| formula | functional | remark | dissociation energy at 0 K [eV] |
|---|---|---|---|
| gas-phase dissociation AlBr3(SMe2) → AlBr3 + Me2S | ωB97M-V//ωB97X-D3(BJ) | not checked against measurements | 1.25 |